Computed values

Q: What does r²SCAN give for an O atom (neighbours Ga at 1.78 Å (which has 3 O), Ga at 1.92 Å (5 O), Ga at 1.94 Å (5 O); 3.02 Å from the defect) at an O vacancy with one H 2.1 Å away (charge 0; as H on metal; the missing O was bonded to 3 Ga; the metals nearest to the vacant site are Ga at 1.1 Å, Ga at 1.8 Å, Ga at 3.0 Å, Ga at 3.5 Å and Ga at 3.7 Å) in amorphous Ga₂O₃ (a-Ga₂O₃) (remark: not checked against measurements; a learned potential made the glass; this form is never the stable one in HSE06)?
A: The isotropic component of the ¹⁷O hyperfine tensor is -46.1 MHz, the smallest-magnitude principal value of the ¹⁷O hyperfine tensor is -31.6 MHz, the ¹⁷O hyperfine tensor eigenvalue of second-largest magnitude is -32.0 MHz and the ¹⁷O hyperfine tensor eigenvalue of greatest magnitude is -74.7 MHz.

Task: estimate the r²SCAN result for the (Au(Si) + Liᵢ) complex in silicon-I (charge -1, Cs but nearly C3v symmetry, atom: the defect's Li, with 1 Au and 9 Si as neighbours).
Answer: Einstein frequency along the stiffest axis (all other atoms fixed) 455 cm-1, Einstein-oscillator wavenumber ν̃_E for one atom vibrating along its second-stiffest axis in an otherwise rigid lattice 387 cm-1, lowest principal Einstein frequency of the atom with the rest of the lattice held fixed 383 cm-1 and highest local vibrational mode (LVM) frequency with only this atom allowed to move (64-site supercell, single-k-point sampling) 457 cm-1

Q: What does rev-vdW-DF2 give for SiHCl3 adsorbed on Si-terminated tetragonal MoSi2(112) precovered with 2.4 (CH3)3CN per nm² (1.65 nm² cell) (remark: this method missed its lab check on clean surfaces)?
A: The adsorption energy E_ads (negative = bound) is -0.37 eV.

Q: What does HSE06 (partly with r2SCAN force constants) + T-matrix and Boltzmann transport give for a Taᵢ center in 4H-silicon carbide (4H, q = +3, without phonon-carrier scattering, n_def = 1×10²⁰ cm⁻³) (remark: the same calculation in r2SCAN missed its lab check on dopants that give free carriers; the defect's scattering is probably a little low; from a small supercell, whose images affect the defect strongly)?
A: The average inverse relaxation time for phonon-defect scattering at 2 THz (force-constant change ΔK only) is 0.44 ns⁻¹, the average inverse relaxation time for phonon-defect scattering at 3 THz (force-constant change ΔK only) is 2.8 ns⁻¹, the average inverse relaxation time for phonon-defect scattering at 4 THz (force-constant change ΔK only) is 12 ns⁻¹, the average inverse relaxation time for phonon-defect scattering at 6 THz (force-constant change ΔK only) is 120 ns⁻¹, the average inverse relaxation time for phonon-defect scattering at 8 THz (force-constant change ΔK only) is 160 ns⁻¹ and the average inverse relaxation time for phonon-defect scattering at 12 THz (force-constant change ΔK only) is 210 ns⁻¹.

Q: What does PBEsol ΔSCF on r2SCAN geometries give for the (B(Al) + Ge(Al)) complex in wurtzite aluminum nitride [P6₃mc] (charge +1, atom: B with 4 N at 1.64 to 1.78 Å, part of the defect) (remark: such values missed their lab check, which had only other elements)?
A: The B 1s BE shift referenced to the boron-on-aluminum defect with charge 0 is 0.57 eV.

Q: What does ωB97X-D3(BJ) give for the pre-reaction complex of the gas-phase protolysis PtF₆ + CH₃OH → Pt(CH₃O)F₅ + HF (spin multiplicity 3)?
A: The H-F internuclear distance for the bond formed in going from reactants to products is 1.11 Å and the Mayer bond order of the H–F bond formed in the reaction is 0.56.

Q: What does HSE06-D3(BJ)//r2SCAN+rVV10 give for the reaction Ga(Me2amd)* + 2 F* → Ga vacancy + GaF2(Me2amd)(g) (Me2amd = N,N'-dimethylacetamidinate) at a top Ga atom (originally bonded to 5 F) on amorphous GaF3 (1.39 nm² cell) (remark: not checked against measurements; one site of one small amorphous model)?
A: The etch product desorption energy is 2.84 eV.

Task: estimate the optB88-vdW//rev-vdW-DF2 result for AlCl3 adsorbed on Al/Ni-terminated NiAl(110) precovered with 1.2 iPr-amd per nm² (1.64 nm² cell, iPr-amd: N,N'-diisopropylacetamidinate) (remark: the same calculation in rev-vdW-DF2 missed its lab check on clean surfaces).
Answer: adsorption energy E_ads (negative = bound) -1.61 eV

Q: What does rev-vdW-DF2 give for the reaction Mo(CH2CHCH2)Cp(CO)2* + O* → Mo(CH2CCH2)Cp(CO)2* + OH* on Mo(111)?
A: The dTS(C-H), breaking bond is 1.60 Å, the length of the forming H-O bond in the transition state is 1.18 Å, the transition-state imaginary-mode wavenumber with immobile slab atoms, sign dropped is 1163 cm-1, the q_ads(TS), net Bader charge is -3.57 e and the zero-point vibrational energy correction to the forward reaction barrier is -0.19 eV.

Task: estimate the DD-r2SCAN result for F on O's site next to Mg on Al's site in rhombohedral LaAlO3 [R-3c] (in its lowest form at each charge) (remark: not checked against measurements).
Answer: ε(0/+1) − Ev 0.62 eV

Task: estimate the r2SCAN with HSE06 band edges result for a Cu-for-B substitution in cubic BP (remark: may be too deep; unreliable, as a larger cell changes the relaxation energy greatly; this method missed its lab check on levels).
Answer: Franck–Condon shift for electron capture at charge +1 0.14 eV

Q: What does HSE06 ΔSCF on r2SCAN+rVV10 geometries give for a surface Zr atom (bonded to 6 O; 1.8 Å below the adsorbate-free surface's top heavy atom) beside reacted Hf(NEt2)4 (turned into C16H41HfN4 (with H from the slab, on O)) on monoclinic ZrO₂(1̄11) hydroxylated to 4.5 bridged OH groups/nm² (adsorption density 0.56 nm⁻²) (remark: its lab check passed, but had no case like this; its calibration, in a metal, may not carry over; other products may be lower; less sure for a transition metal in a compound)?
A: The Zr 3d5/2 core ionization energy (relative to the vacuum level of the surface with no adsorbate, calibrated using one experimental peak) is 186.22 eV.